{"compound": "InAgSiS4", "space_group": "#82", "system": "evaluated at temperature T = 300 K", "method": "r2SCAN meta-GGA", "lattice thermal conductivity within one 100 nm grain (a) [W/(m K)]": 1.1, "lattice thermal conductivity within one 100 nm grain (b) [W/(m K)]": 1.1, "lattice thermal conductivity within one 100 nm grain (c) [W/(m K)]": 1.1}
{"compound": "CePtBi", "space_group": "F-43m", "method": "r²SCAN+rVV10", "remark": "may be too low, without LO-TO splitting", "highest phonon frequency [cm-1]": 152}
{"compound": "AlIrFeHf", "space_group": "#216", "method": "r2SCAN meta-GGA", "electronic permittivity": 28.8, "ionic permittivity": 12.5, "refractive index": 5.37, "birefringence": 0.000, "reflectance below the gap": 0.470, "electronic polarisability [Å³ per formula unit]": 12.5}
{"compound": "BiMn3B4O12", "space_group": "#5", "system": "evaluated at temperature T = 300 K", "method": "r²SCAN+U", "lattice thermal conductivity within one 100 nm grain (a) [W/(m K)]": 3.7, "lattice thermal conductivity within one 100 nm grain (b) [W/(m K)]": 4.3, "lattice thermal conductivity within one 100 nm grain (c) [W/(m K)]": 2.2}
{"compound": "TmBi", "space_group": "Fm-3m", "system": "holes", "method": "r²SCAN + spin-orbit coupling", "remark": "The undoped crystal's own electrons and holes change the coefficient by 10 μV/K or more up to 10²¹ per cm³ at 300 K, up to 10²¹ at 600 K and up to 10²¹ at 900 K, and the second set's often at heavier doping and lower temperature too. Those values, of which some even have their sign reversed, hang on the overlap, and on giving electrons and holes the same relaxation time. r2SCAN can close a real gap. In the DFT code and without spin-orbit coupling, HSE06 gives these bands no gap", "Seebeck coefficient at 600 K (doping 1e+18 per cm³) [μV/K]": -12, "Seebeck coefficient at 600 K (doping 1e+19 per cm³) [μV/K]": -12, "Seebeck coefficient at 600 K (doping 1e+20 per cm³) [μV/K]": -12, "Seebeck coefficient at 600 K (doping 1e+21 per cm³) [μV/K]": -2}
{"compound": "ZnCrRhO4", "space_group": "Imma", "system": "at 300 K", "method": "r²SCAN+U", "frequency below which heat is carried in 100 nm grains (50%) [cm-1]": 111, "frequency below which heat is carried in 100 nm grains (90%) [cm-1]": 255}
{"compound": "CaBaTe4", "space_group": "#125", "method": "HSE06 + spin-orbit coupling", "undoped conductivity over relaxation time (600 K) [×10¹⁸ per Ω m s]": 0.0045, "undoped conductivity over relaxation time (900 K) [×10¹⁸ per Ω m s]": 0.11}
{"compound": "PdSiSe3", "space_group": "#12", "method": "r²SCAN+rVV10", "mean phonon frequency (Pd) [cm-1]": 148, "mean phonon frequency (Si) [cm-1]": 358, "mean phonon frequency (Se) [cm-1]": 159}
{"compound": "Ge2P2S6", "space_group": "#7", "method": "r²SCAN+rVV10 and r²SCAN", "strongest infrared line [cm-1]": 567, "strongest infrared line's intensity [km/mol]": 612, "total infrared intensity [km/mol]": 3718, "highest polar longitudinal frequency [cm-1]": 618}
{"compound": "IrSF", "space_group": "#156", "method": "r²SCAN+rVV10 and r²SCAN", "largest shear thickness coupling k2 [%]": 1.8, "largest clamped film e31f [C/m²]": 0.50, "largest harvesting figure [GPa]": 4.1}
{"compound": "GdRu2B2", "space_group": "Fddd", "method": "r2SCAN meta-GGA", "mean phonon frequency (Gd) [cm-1]": 94, "mean phonon frequency (Ru) [cm-1]": 196, "mean phonon frequency (B) [cm-1]": 521}
{"compound": "FeRb2F5", "space_group": "#62", "system": "evaluated at temperature T = 300 K", "method": "r²SCAN+U", "lattice thermal conductivity [W/(m K)]": 0.83, "isotopically pure lattice thermal conductivity [W/(m K)]": 0.84, "lattice thermal conductivity in 100 nm grains [W/(m K)]": 0.78, "lattice thermal diffusivity [mm²/s]": 0.37, "isochoric heat capacity [MJ/(m³ K)]": 2.24, "heat capacity weighted anharmonic linewidth percent of frequency": 6.5}